First-principles data

We ran DFT-r2SCAN on TmTe2 (Pnnm, no. 58) and found that its D_calc is 6.87 g cm⁻³ and its energy relative to competing phases is 51 meV atom⁻¹.
We ran SCAN on IrSn2 (Fm-3m, no. 225) and found that its D_calc is 11.31 g cm⁻³ and its electronic density of states at the Fermi level N(EF) is 0.39 per eV per atom.
We ran DFT-r2SCAN on BaGe2O5 (C2/m) and found that its D_calc is 6.04 g cm⁻³ and its cohesive energy is 5.23 eV per atom.
We ran DFT-r2SCAN on Ti3N (P6322, no. 182) and found that its D_calc is 4.75 g cm⁻³, its energy relative to competing phases is 14 meV atom⁻¹, its cohesive energy is 5.79 eV per atom and its electronic density of states at the Fermi level N(EF) is 0.35 per eV per atom.
We ran DFT-r2SCAN on LaNb3O9 (C2/m, no. 12) and found that its D_calc is 5.07 g cm⁻³, its energy relative to competing phases is 26 meV atom⁻¹ and its cohesive energy is 6.87 eV per atom.
We ran r2SCAN+rVV10 on LaSCl (R-3m) and found that its D_calc is 3.98 g cm⁻³, its energy relative to competing phases is 92 meV atom⁻¹ and its cohesive energy is 5.47 eV per atom. When LaSCl (orthorhombic, α-CeSI type, Pbca) is measured, the density is 4.16 g/cm³ (X-ray density, X-ray powder diffraction).
When Cs2AgVTeS3 (Cc, no. 9) is calculated with DFT-r2SCAN, the D_calc is 3.94 g cm⁻³, the energy relative to competing phases is 34 meV atom⁻¹ and the cohesive energy is 3.58 eV per atom.
When CuMg2AlTe4 (Pc, no. 7) is calculated with r2SCAN+rVV10, the D_calc is 4.48 g cm⁻³, the energy relative to competing phases is 21 meV atom⁻¹ and the cohesive energy is 3.38 eV per atom.
When Sb4As2Se3 (C2/m, no. 12) is calculated with r2SCAN+rVV10, the D_calc is 5.83 g cm⁻³, the energy relative to competing phases is 76 meV atom⁻¹ and the cohesive energy is 2.91 eV per atom.
When Mg7Fe2O9 (Fm-3m, no. 225) is calculated with r2SCAN+U, the D_calc is 4.13 g cm⁻³ and the energy relative to competing phases is 13 meV atom⁻¹.
We ran DFT-r2SCAN on TbTiSi (P4/nmm) and found that its D_calc is 6.26 g cm⁻³, its energy relative to competing phases is -31 meV atom⁻¹ and its electronic density of states at the Fermi level N(EF) is 0.42 per eV per atom.
We ran DFT-PBEsol on Ti8C2N5 (Immm) and found that its D_calc is 5.26 g cm⁻³, its energy relative to competing phases is 7 meV atom⁻¹ and its electronic density of states at the Fermi level N(EF) is 0.33 per eV per atom.
When Rb7LiHf22Te48 (P1, no. 1) is calculated with r2SCAN+rVV10, the D_calc is 6.66 g cm⁻³, the energy relative to competing phases is 27 meV atom⁻¹ and the cohesive energy is 4.53 eV per atom.
We ran DFT-r2SCAN on WPt3 (Cm, no. 8) and found that its D_calc is 20.97 g cm⁻³, its energy relative to competing phases is 22 meV atom⁻¹, its cohesive energy is 6.54 eV per atom and its electronic density of states at the Fermi level N(EF) is 0.58 per eV per atom.
We ran DFT-r2SCAN on BaPtAl3 (I4mm, no. 107) and found that its D_calc is 6.20 g cm⁻³, its energy relative to competing phases is 99 meV atom⁻¹, its cohesive energy is 4.35 eV per atom and its electronic density of states at the Fermi level N(EF) is 0.48 per eV per atom.
When PbLa2Sb2Te2Se (P4/nmm, no. 129) is calculated with DFT-PBEsol, the D_calc is 7.45 g cm⁻³, the energy relative to competing phases is 41 meV atom⁻¹ and the electronic density of states at the Fermi level N(EF) is 0.27 per eV per atom.
When Ga11AlO18 (Cm) is calculated with r2SCAN+rVV10, the D_calc is 5.79 g cm⁻³ and the energy relative to competing phases is 6 meV atom⁻¹.
We ran DFT-r2SCAN on Ni3GaSi5 (P3m1, no. 156) and found that its D_calc is 5.42 g cm⁻³, its energy relative to competing phases is -3 meV atom⁻¹, its cohesive energy is 4.82 eV per atom and its electronic density of states at the Fermi level N(EF) is 0.19 per eV per atom.
When Cs2MgTe2 (Ibam, no. 72) is calculated with r2SCAN+rVV10, the D_calc is 4.10 g cm⁻³, the energy relative to competing phases is -32 meV atom⁻¹ and the cohesive energy is 2.97 eV per atom.
We ran DFT-r2SCAN on Ni3Pd4 (C2/m, no. 12) and found that its D_calc is 10.73 g cm⁻³, its energy relative to competing phases is 50 meV atom⁻¹, its cohesive energy is 4.30 eV per atom and its electronic density of states at the Fermi level N(EF) is 1.01 per eV per atom.
We ran r2SCAN+rVV10 on Cs4Na3CaSbTe3 (P21/m, no. 11) and found that its D_calc is 4.14 g cm⁻³, its energy relative to competing phases is 29 meV atom⁻¹ and its cohesive energy is 2.74 eV per atom.
When V3ON3 (I-4, no. 82) (nonmagnetic calculation) is calculated with DFT-r2SCAN, the D_calc is 5.27 g cm⁻³, the cohesive energy is 5.87 eV per atom and the electronic density of states at the Fermi level N(EF) is 0.493 per eV per atom.
We ran r2SCAN+rVV10 on NbXeF7 (P-1, no. 2) and found that its D_calc is 3.97 g cm⁻³, its energy relative to competing phases is 13 meV atom⁻¹ and its cohesive energy is 3.90 eV per atom.
We ran DFT-r2SCAN on Ac3GeSe2 (Immm, no. 71) and found that its D_calc is 7.64 g cm⁻³, its energy relative to competing phases is -15 meV atom⁻¹, its cohesive energy is 5.10 eV per atom and its electronic density of states at the Fermi level N(EF) is 0.31 per eV per atom.
When Tb2GaAlO6 (P21/c) is calculated with DFT-HSE06, the D_calc is 7.98 g cm⁻³ and the energy relative to competing phases is 23 meV atom⁻¹.
When Gd14Cu13AuO42 (R-3, no. 148) is calculated with DFT-r2SCAN, the D_calc is 8.39 g cm⁻³, the energy relative to competing phases is 68 meV atom⁻¹ and the cohesive energy is 5.44 eV per atom.
We ran DFT-r2SCAN on NiPt3 (R-3m) and found that its D_calc is 18.54 g cm⁻³, its energy relative to competing phases is 3 meV atom⁻¹, its cohesive energy is 5.52 eV per atom and its electronic density of states at the Fermi level N(EF) is 0.84 per eV per atom.
When Ba8CaAl12GeO24 (Pm-3m, no. 221) is calculated with DFT-r2SCAN, the D_calc is 3.54 g cm⁻³ and the cohesive energy is 5.95 eV per atom.
When K8Na7RuC16 (Pm, no. 6) is calculated with r2SCAN0, the D_calc is 2.15 g cm⁻³ and the energy relative to competing phases is 210 meV atom⁻¹.
We ran r2SCAN+rVV10 on NaAgSiS3 (P21) (no spin) and found that its D_calc is 3.30 g cm⁻³ and its cohesive energy is 3.87 eV per atom.
We ran DFT-r2SCAN on MnFe6B2 (Immm) and found that its D_calc is 7.32 g cm⁻³, its energy relative to competing phases is 148 meV atom⁻¹, its cohesive energy is 4.88 eV per atom and its electronic density of states at the Fermi level N(EF) is 0.51 per eV per atom.
When (CO2)(SO2F2) (P42cm, no. 101) is calculated with r2SCAN+rVV10, the D_calc is 2.19 g cm⁻³, the energy relative to competing phases is 12 meV atom⁻¹ and the cohesive energy is 4.55 eV per atom.